## tetragonal NdAu2Al2 (100) surface in P4/nmm
r²SCAN results
WF: 4.2 eV

## P-3m1 Pr2O2Se(0001) on F-43m GaAs(111)B
r2SCAN+rVV10 with HSE06 band edges results
remark: 4f levels left out
valence band offset Ev(film) − Ev(substrate): -0.833 eV
conduction band offset Ec(film) − Ec(substrate): 0.863 eV

## cubic Al(100)/cubic Bi12SiO20(100) interface
r2SCAN+rVV10 with HSE06 band edges results
remark: this method failed a lab check: a barrier's change between two metals on one substrate
barrier height ΦBn: 0.411 eV
barrier height ΦBp: 2.96 eV

## P63/mmc Ti2AlN(0001) on P-3m1 CaZn2As2(0001)
r2SCAN+rVV10 with HSE06 band edges results
remark: this method failed a lab check: a barrier's change between two metals on one substrate
barrier height ΦBn: 0.538 eV
barrier height ΦBp: 0.676 eV

## TaN(10-10) [P-6m2]/tetragonal Ca4Bi2O(001) interface
r2SCAN+rVV10 results
remark: this method failed a lab check: work of separation
work per unit area to separate the interface into two free surfaces: 0.897 J/m^2

## orthorhombic ordered CdTe0.75Se0.25 in Pmm2
an estimate of the branch point (r2SCAN+rVV10) results
charge neutrality level above the VBM: 0.91 eV

## orthorhombic YSi(111)/orthorhombic Ag2SO4(011) interface
r2SCAN+rVV10 results
remark: this method failed a lab check: work of separation
work per unit area to separate the interface into two free surfaces: 1.86 J/m^2

## monoclinic MoO2(100)/cubic ZnGa2O4(111) interface
r2SCAN+rVV10 results
remark: this method failed a lab check: work of separation
work per unit area to separate the interface into two free surfaces: 1.63 J/m^2

## bilayer LaAgP2Se6
r2SCAN+rVV10 results
remark: this method failed a lab check: work of separation
energy per unit area required to separate the layers: 0.264 J/m^2

## BiI3 on MoS2
r2SCAN+rVV10 with HSE06 band edges results
conduction band offset Ec(top layer) − Ec(bottom layer): -0.494 eV

## cubic AlSb(111)A/cubic InP(111)B interface, lattice match 4
r2SCAN+rVV10 results
work per unit area to separate the interface into two free surfaces: 2.26 J/m^2
minimum interfacial distance: 2.37 Å
dipole-induced potential shift at the interface: -0.564 eV

## Tl(10-10) contact to 1L PtS2
r2SCAN+rVV10 with HSE06 band edges results
remark: this method failed a lab check: a barrier's change between two contacts, against spectra
barrier height ΦBn: 0.696 eV
barrier height ΦBp: 1.95 eV

## trigonal La2O3(01-11)/orthorhombic BaCu2S2(101) interface
r2SCAN+rVV10 results
work per unit area to separate the interface into two free surfaces: 1.14 J/m^2
minimum interfacial distance: 2.10 Å
dipole-induced potential shift at the interface: -1.47 eV

## InGaP (In fraction 0.625)/AlAs on a (001) GaAs substrate
HSE06 + spin-orbit coupling results
conduction band offset Ec(second layer) − Ec(first layer): 0.111 eV
valence band offset Ev(first layer) − Ev(second layer): 0.115 eV
calculated band gap Eg of the first layer: 1.75 eV
calculated band gap Eg of the second layer: 1.97 eV

## orthorhombic Hf3AlN(001)/tetragonal CuGaTe2(103) interface
r2SCAN+rVV10 with HSE06 band edges results
remark: this method failed a lab check: a barrier's change between two metals on one substrate
barrier height ΦBn: 0.597 eV
barrier height ΦBp: 0.603 eV

## hexagonal Ti2AlN(0001)/tetragonal ZnSiAs2(110) interface
r2SCAN+rVV10 with HSE06 band edges results
remark: this method failed a lab check: a barrier's change between two metals on one substrate
barrier height ΦBn: 0.772 eV
barrier height ΦBp: 0.922 eV